Computed values

Q: What does HSE06+D3(BJ) give for Hf2ZrSe2Te4 (P3m1, no. 156)?
A: The density of electronic states g(E) within roughly 0.4 eV on either side of the Fermi level is 0.113 states/eV per atom.

Task: estimate the DFT (PBEsol) result for Y3Ir7Ni2 (C2/m).
Answer: density of electronic states g(E) within roughly 0.4 eV on either side of the Fermi level 0.812 states/eV per atom

Q: What does DFT-LDA give for anti-CdI2-type Ti2O?
A: The density of electronic states g(E) within roughly 0.4 eV on either side of the Fermi level is 0.432 states/eV per atom.

Task: estimate the r2SCAN+D3(BJ) result for a neutral Hf interstitial in Hf2NbS3Te3 (P3m1) (36-atom cell).
Answer: density of electronic states g(E) within roughly 0.4 eV on either side of the Fermi level 0.309 states/eV per atom